Crystal, System, Functional, Remark, Unsigned energy difference of the defect between the two domains [eV]
substitutional Si on the Hf site with a paired O vacancy at the 180° domain boundary on the (100) plane in polar Pca2₁ HfO₂, "with the tetragonal pattern reversed and the polar layers in register, charge 0, defect at (0, 0, 0) and (0.25, -0.25, 0.25) of the non-polar parent's cell, 3-fold O site, one defect per 51 Å² of wall", r²SCAN+rVV10, not checked against measurements; the defect partly reverses its neighbours, 0.024
"interstitial O at the 180° DW on (100) of polar orthorhombic HfO₂, space group Pca21", "with the tetragonal pattern reversed and the polar layers in register, charge -2, defect at (0, 0, 0.5) of the non-polar parent's cell, one defect per 51 Å² of wall", r²SCAN on r²SCAN+rVV10 geometries, "not checked against measurements; the interstitial leaves its cage as the wall passes; the defect changes its form as the wall passes; uncorrected for its images' field, which can attract the wall", 0.001
Fe_Ti–V_O pair at a (110)-oriented 180° domain wall of tetragonal PbTiO₃, "with a and b clamped to SrTiO3, charge +1, defect at (0.5, 0.5, 0.5) and (0.5, 0.5, 0) of the non-polar parent's cell, one defect per 91 Å² of wall", r²SCAN on r²SCAN+rVV10 geometries, "not checked against measurements; uncorrected for its images' field, which can attract the wall", 0.322